{"compound": "In2Al3As3P2", "space_group": "R3m", "method": "DFT (PBEsol)", "volume [Å³ per atom]": 23.8}